- CrOF3 in P4_1: r2SCAN+U (remark: elastically unstable) C11 41.0 GPa, C12 47.9 GPa, C13 15.9 GPa, C33 89.5 GPa, C44 28.2 GPa, C66 34.8 GPa
- CaAl2O4 in P2_1/m: r2SCAN C44 82.5 GPa, C55 56.1 GPa, C66 136 GPa, C15 2.0 GPa, C25 -2.0 GPa, C35 1.9 GPa
- pyrochlore Nd2Zr2O7: HSE06 (remark: 4f levels left out) calculated smallest direct band-gap energy E_g,dir 5.17 eV
- Na3Cd2OsO6 in C2/m: r2SCAN m_e* along b 0.98 m0, a-axis electron effective mass 2.7 m0, effective electron mass along c* 49 m0
- CdTcO4 in C2/c: r2SCAN average technetium spin moment with its induced spin polarisation included 0.78 μ_B
- AgCd(SO4)2 in C2/m: r2SCAN shifted to the HSE06 gap refractive index at 589 nm in a direction 17° from the b axis 1.25, principal refractive index at 589 nm (axis inclined 41° to c) 2.17, index of refraction at 46° to the a-axis for a wavelength of 589 nm 2.79
- SrPdZn in P-6m2: r2SCAN plasma frequency ω_p 5.26 eV, RMS Fermi velocity 8.19 ×10⁵ m/s, resistivity–mean free path product (ρλ) 15.0 ×10⁻¹⁶ Ω m², smallest intraband plasma frequency 4.10 eV, maximum plasma frequency 5.75 eV, ρλ product along the best axis 13.0 ×10⁻¹⁶ Ω m²
- Y2PdAl in Fm-3m: r2SCAN mean Bader atomic volume of yttrium 16.6 Å3, mean Bader atomic volume of palladium 29.5 Å3, mean Bader atomic volume of aluminum 28.7 Å3
- TiMo2 in I4/mmm: r2SCAN mean Bader atomic volume of titanium 10.6 Å3, mean Bader atomic volume of molybdenum 18.3 Å3
- spinel ZnCo2O4: r2SCAN+U zinc electric field gradient (V_zz) 0.00 ×10²¹ V/m², cobalt electric field gradient (V_zz) -0.29 ×10²¹ V/m², Co quadrupolar asymmetry parameter η_Q 0.00, modulus of the cobalt nuclear quadrupole coupling e²Qq/h 2.97 MHz, highest Co NQR frequency 0.636 MHz, oxygen electric field gradient (V_zz) 0.183 ×10²¹ V/m²
- BaCuTiS3 in Cmcm: r2SCAN valence band edge splitting ΔE_v between spin channels 0.56 eV, width of the fully spin-polarized energy window above the CBM 0.33 eV
- Co3Ni4Rh in C2/m: r2SCAN (remark: metallic, and in good metals electrons carry most of the heat) bulk/shear modulus ratio 2.32, longitudinal sound velocity v_L 6.06 km/s, shear sound velocity 3.17 km/s, average sound velocity 3.55 km/s, Debye temperature θ_D 473 K, minimum lattice thermal conductivity 1.4 W/m-K
- ScCo6Ge6 in P-62m: r2SCAN net magnetic moment μ 0.0 μB/atom
- BaRhAs2 in Cmcm: r2SCAN real part of the dielectric function at 633 nm 1.9, imaginary permittivity ε″ at 633 nm 15
- MgNi2Sn in Fm-3m: r2SCAN bulk modulus K 130 GPa
- double perovskite Cs2KScCl6: HSE06 calculated bandgap 5.7 eV